rhombohedral ZnGeO3 (R3m), keeping the ZnSiO3 lattice | r2SCAN+D3(BJ) | density of states N(E) averaged over approximately EF ± 0.2 eV 0.116 states/eV per atom
NbWS2Se2, two-dimensional crystal, ε_biax = +0.8% in plane | revPBE | density of states N(E) averaged over approximately EF ± 0.2 eV 0.489 states/eV per atom
cubic YHF (F-43m) | PBE | density of states N(E) averaged over approximately EF ± 0.2 eV 0.423 states/eV per atom | average electron speed at the Fermi level 4.307 10⁵ m/s
cubic FeAg3 (Pm-3m), keeping the AlAg3 lattice | PBEsol | density of states N(E) averaged over approximately EF ± 0.2 eV 1.632 states/eV per atom | average electron speed at the Fermi level 2.121 10⁵ m/s | spin polarisation of the electronic states near the Fermi level -79.27 % | highest spin magnetic moment among all atomic sites 2.997 Bohr magnetons
WPt3 (I4/mmm) | PBE | density of states N(E) averaged over approximately EF ± 0.2 eV 0.716 states/eV per atom | average electron speed at the Fermi level 4.115 10⁵ m/s
rhombohedral IrCu5 (R-3m) | optB86b-vdW | density of states N(E) averaged over approximately EF ± 0.2 eV 0.596 states/eV per atom
MoTe2, sheet, +1.5% uniaxial strain in its plane, at right angles to a shortest lattice vector | PBE | density of states N(E) averaged over approximately EF ± 0.2 eV 0.248 states/eV per atom | ΔE vs. the undeformed cell 1.264 meV per atom | uniaxial stress (tension positive) 0.835 N/m
monoclinic Au2Ni3Sb2 (Cm) | r²SCAN | density of states N(E) averaged over approximately EF ± 0.2 eV 0.554 states/eV per atom
monoclinic TiMo7 (P2/m) | PBEsol | density of states N(E) averaged over approximately EF ± 0.2 eV 0.537 states/eV per atom
1T-NbTe2 (P-3m1) | TPSS | density of states N(E) averaged over approximately EF ± 0.2 eV 0.639 states/eV per atom | average electron speed at the Fermi level 4.648 10⁵ m/s
cubic double perovskite Ba2CaOsO6, +1% biaxial (111) strain at constant perpendicular cell length | WC (remark: not the ground state) | density of states N(E) averaged over approximately EF ± 0.2 eV 0.536 states/eV per atom | spin polarisation of the electronic states near the Fermi level 59.01 % | highest spin magnetic moment among all atomic sites 0.937 Bohr magnetons
tetragonal Co2PtPdSi2 (P-4m2) | WC | density of states N(E) averaged over approximately EF ± 0.2 eV 0.513 states/eV per atom